First-principles data

formula & space group & case & method & result \\
\hline
ordered GeS₀.₁₂₅Se₀.₈₇₅ & Cm & - & rev-vdW-DF2 & electron effective mass m* 0.24 m0 \\
B₃Al₃N₄P₂ & Cm & - & PBEsol & electron effective mass m* 0.73 m0 \\
Si₅C & I4̄m2 & -1% uniaxial strain along [001] & LDA & DOS within ~0.2 eV of E_F 0.051 states/eV per atom \\
Ge2TiSnO6 & R3m & - & MACE-MPA-0 (machine-learned potential) & B_0 83 GPa \\